Calculated properties

r2SCAN+rVV10 gives the band of the O-H stretch of OH bonded to Si (2 modes per cell) at the reacting site before the step O-H* + SiH3(NiPr2) → O-SiH3* + HNiPr2 on SiO2 (amorphous, surface OH: 4.1 nm⁻²) (1.5 nm² supercell) (remark: one small patch, and a learned potential made the glass) a mean bond length ⟨r⟩ of the stretching bonds of 0.960 Å and an axial component of the bond's Cartesian interatomic force constant of 50.7 eV/Å².
r2SCAN+rVV10 predicts that the band of the symmetric N-H stretch of NH2 bonded to Si (4 modes per cell) on Si(100)-(2×1) surface made up of H–Si–Si–NH2 dimers with all NH2 groups on one side of the row (1.2 nm² supercell) has a mean bond length ⟨r⟩ of the stretching bonds of 1.014 Å and an axial component of the bond's Cartesian interatomic force constant of 41.3 eV/Å².